{"formula": "gas-phase reaction Co(MeCp)2 + NH3 → Co(MeCp)(NH2) + MeCpH", "xc": "transition-state theory on ωB97M-V//PBE0-D3(BJ)", "remark": "not checked against measurements; a ground state's spin is unsure; the products need a change of spin; the barrier from the reactants' complex may be much higher", "log10 of the pseudo-first-order rate constant in s⁻¹ at 100 Pa of co-reactant and 200 °C": -13.0, "log10 of the pseudo-first-order rate constant in s⁻¹ at 100 Pa of co-reactant and 300 °C": -10.4, "log10 of the pseudo-first-order rate constant in s⁻¹ at 100 Pa of co-reactant and 400 °C": -8.5}
{"formula": "gas-phase reaction ZnH2 + H2S → ZnH(SH) + H2", "xc": "transition-state theory on ωB97M(2)//PBE0-D3(BJ)", "remark": "not checked against measurements; the barrier from the reactants' complex may be much higher", "log10 of the pseudo-first-order rate constant in s⁻¹ at 100 Pa of co-reactant and 200 °C": -3.5, "log10 of the pseudo-first-order rate constant in s⁻¹ at 100 Pa of co-reactant and 300 °C": -2.1, "log10 of the pseudo-first-order rate constant in s⁻¹ at 100 Pa of co-reactant and 400 °C": -1.1}
{"formula": "gas-phase reaction NbH5 + NH3 → NbH4(NH2) + H2", "xc": "transition-state theory on ωB97M-V", "remark": "not checked against measurements; the reactants first form a complex; the barrier from the reactants' complex may be much higher", "log10 of the pseudo-first-order rate constant in s⁻¹ at 100 Pa of co-reactant and 200 °C": 7.0, "log10 of the pseudo-first-order rate constant in s⁻¹ at 100 Pa of co-reactant and 300 °C": 6.3, "log10 of the pseudo-first-order rate constant in s⁻¹ at 100 Pa of co-reactant and 400 °C": 5.8}
{"formula": "gas-phase reaction Bi(OiPr)3 + H2O → Bi(OH)(OiPr)2 + iPrOH", "xc": "transition-state theory on CCSD(T)//PBE0-D3(BJ)", "remark": "not checked against measurements; the barrier from the reactants' complex may be much higher", "log10 of the pseudo-first-order rate constant in s⁻¹ at 100 Pa of co-reactant and 200 °C": -0.3, "log10 of the pseudo-first-order rate constant in s⁻¹ at 100 Pa of co-reactant and 300 °C": 0.2, "log10 of the pseudo-first-order rate constant in s⁻¹ at 100 Pa of co-reactant and 400 °C": 0.5}
{"formula": "the gas-phase reaction Fe(hfac)3 + H2O → Fe(OH)(hfac)2 + Hhfac", "case": "hfac: hexafluoroacetylacetonato", "xc": "transition-state theory on ωB97M(2)//PBE0-D3(BJ)", "remark": "not checked against measurements; the saddle lies below the separated products; a ground state's spin is unsure; the barrier from the reactants' complex may be much higher", "log10 of the pseudo-first-order rate constant in s⁻¹ at 100 Pa of co-reactant and 200 °C": -5.6, "log10 of the pseudo-first-order rate constant in s⁻¹ at 100 Pa of co-reactant and 300 °C": -4.2, "log10 of the pseudo-first-order rate constant in s⁻¹ at 100 Pa of co-reactant and 400 °C": -3.2}
{"formula": "gas-phase reaction WO2Cl2 + SiH4 → WO2HCl + SiH3Cl", "xc": "transition-state theory on ωB97M(2)//PBE0-D3(BJ)", "remark": "not checked against measurements", "log10 of the pseudo-first-order rate constant in s⁻¹ at 100 Pa of co-reactant and 200 °C": -8.8, "log10 of the pseudo-first-order rate constant in s⁻¹ at 100 Pa of co-reactant and 300 °C": -6.7, "log10 of the pseudo-first-order rate constant in s⁻¹ at 100 Pa of co-reactant and 400 °C": -5.3}
{"formula": "gas-phase reaction La(OEt)3 + H2O → La(OH)(OEt)2 + EtOH", "xc": "transition-state theory on r2SCAN-D4//PBE0-D3(BJ)", "remark": "not checked against measurements; the saddle lies below the separated products; the reactants first form a complex; the barrier from the reactants' complex may be much higher", "log10 of the pseudo-first-order rate constant in s⁻¹ at 100 Pa of co-reactant and 400 °C": 6.9}
{"formula": "gas-phase reaction MoOBr3 + H2 → Mo(O)HBr2 + HBr", "xc": "transition-state theory on PBE0-D3(BJ)", "remark": "not checked against measurements", "log10 of the pseudo-first-order rate constant in s⁻¹ at 100 Pa of co-reactant and 200 °C": -6.9, "log10 of the pseudo-first-order rate constant in s⁻¹ at 100 Pa of co-reactant and 300 °C": -5.0, "log10 of the pseudo-first-order rate constant in s⁻¹ at 100 Pa of co-reactant and 400 °C": -3.6}
{"formula": "gas-phase reaction Zn(OtBu)2 + NH3 → Zn(NH2)(OtBu) + tBuOH", "xc": "transition-state theory on ωB97M-V//PBE0-D3(BJ)", "remark": "not checked against measurements; the saddle lies below the separated products; the reactants first form a complex; the barrier from the reactants' complex may be much higher", "log10 of the pseudo-first-order rate constant in s⁻¹ at 100 Pa of co-reactant and 200 °C": 2.1, "log10 of the pseudo-first-order rate constant in s⁻¹ at 100 Pa of co-reactant and 300 °C": 2.1, "log10 of the pseudo-first-order rate constant in s⁻¹ at 100 Pa of co-reactant and 400 °C": 2.1}
{"formula": "gas-phase reaction WOCl4 + H2O → WOCl3(OH) + HCl", "xc": "transition-state theory on CCSD(T)//PBE0-D3(BJ)", "remark": "not checked against measurements; the barrier from the reactants' complex may be much higher", "log10 of the pseudo-first-order rate constant in s⁻¹ at 100 Pa of co-reactant and 200 °C": 0.4, "log10 of the pseudo-first-order rate constant in s⁻¹ at 100 Pa of co-reactant and 300 °C": 0.8, "log10 of the pseudo-first-order rate constant in s⁻¹ at 100 Pa of co-reactant and 400 °C": 1.2}
{"formula": "gas-phase reaction SeF2 + NH3 → SeF(NH2) + HF", "xc": "transition-state theory on ωB97M-V//PBE0-D3(BJ)", "remark": "not checked against measurements; the barrier from the reactants' complex may be much higher", "log10 of the pseudo-first-order rate constant in s⁻¹ at 100 Pa of co-reactant and 200 °C": -8.5, "log10 of the pseudo-first-order rate constant in s⁻¹ at 100 Pa of co-reactant and 300 °C": -6.6, "log10 of the pseudo-first-order rate constant in s⁻¹ at 100 Pa of co-reactant and 400 °C": -5.3}
{"formula": "gas-phase reaction SiH(NMe2)3 + H2O → Si(NMe2)3(OH) + H2", "xc": "transition-state theory on r2SCAN-D4//PBE0-D3(BJ)", "remark": "not checked against measurements; the barrier from the reactants' complex may be much higher", "log10 of the pseudo-first-order rate constant in s⁻¹ at 100 Pa of co-reactant and 200 °C": -12.7, "log10 of the pseudo-first-order rate constant in s⁻¹ at 100 Pa of co-reactant and 300 °C": -10.1, "log10 of the pseudo-first-order rate constant in s⁻¹ at 100 Pa of co-reactant and 400 °C": -8.3}
{"formula": "gas-phase reaction Ti(NMe2)4 + NH3 → Ti(NH2)(NMe2)3 + HNMe2", "xc": "transition-state theory on r2SCAN-D4//PBE0-D3(BJ)", "remark": "not checked against measurements; the barrier from the reactants' complex may be much higher", "log10 of the pseudo-first-order rate constant in s⁻¹ at 100 Pa of co-reactant and 200 °C": -3.1, "log10 of the pseudo-first-order rate constant in s⁻¹ at 100 Pa of co-reactant and 300 °C": -2.0, "log10 of the pseudo-first-order rate constant in s⁻¹ at 100 Pa of co-reactant and 400 °C": -1.3}
{"formula": "the gas-phase reaction Mg(OMe)2 + NH3 → Mg(NH2)(OMe) + MeOH", "xc": "transition-state theory on r2SCAN-D4//PBE0-D3(BJ)", "remark": "not checked against measurements; the saddle lies below the separated products; the reactants first form a complex; the barrier from the reactants' complex may be much higher", "log10 of the pseudo-first-order rate constant in s⁻¹ at 100 Pa of co-reactant and 200 °C": 1.2, "log10 of the pseudo-first-order rate constant in s⁻¹ at 100 Pa of co-reactant and 300 °C": 2.4, "log10 of the pseudo-first-order rate constant in s⁻¹ at 100 Pa of co-reactant and 400 °C": 3.2}
{"formula": "gas-phase reaction ZrEt4 + NH3 → ZrEt3(NH2) + C2H6", "xc": "transition-state theory on PBE0-D3(BJ)", "remark": "not checked against measurements; the barrier from the reactants' complex may be much higher", "log10 of the pseudo-first-order rate constant in s⁻¹ at 100 Pa of co-reactant and 200 °C": -0.6, "log10 of the pseudo-first-order rate constant in s⁻¹ at 100 Pa of co-reactant and 300 °C": -0.2, "log10 of the pseudo-first-order rate constant in s⁻¹ at 100 Pa of co-reactant and 400 °C": 0.1}
{"formula": "gas-phase reaction Ir(acac)(chd) + H2 → IrH(chd) + Hacac", "case": "acac: acetylacetonato, chd: 1,3-cyclohexadiene", "xc": "transition-state theory on r2SCAN-D4//ωB97M-V", "remark": "not checked against measurements; the saddle lies below the separated products; oxidative addition wasn't searched", "log10 of the pseudo-first-order rate constant in s⁻¹ at 100 Pa of co-reactant and 200 °C": -7.4, "log10 of the pseudo-first-order rate constant in s⁻¹ at 100 Pa of co-reactant and 300 °C": -5.4, "log10 of the pseudo-first-order rate constant in s⁻¹ at 100 Pa of co-reactant and 400 °C": -4.0}